formula	symmetry	system	method	c-axis resistivity scaling figure of merit (ρ0λ) [10⁻¹⁶ Ω m²]
tetragonal Ag1 Cd1 Cu1	I4mm, no. 107	-	r²SCAN+D3(BJ)-ATM	9.367
rhombohedral La1 Mg1 Ni2	R-3m, no. 166	using the LaNi2In cell parameters	r2SCAN	28.47
tetragonal Ag2 Ca1 Sn1	P4/mmm, no. 123	-	r2SCAN	7.084
tetragonal Ag1 Li1 Zr1	P4/nmm, no. 129	-	r2SCAN	22.35
YZrNb2Ge2	P4mm	-	r2SCAN	19.91
rhombohedral Ca2 Cu3 Si1	R-3m, no. 166	-	r2SCAN	9.946
trigonal P1 Se2 Y3	P-3m1, no. 164	using the Y3PS2 cell parameters	r2SCAN	13.01
rhombohedral Ag2 In1 Ni3	R-3m, no. 166	-	r2SCAN	12.94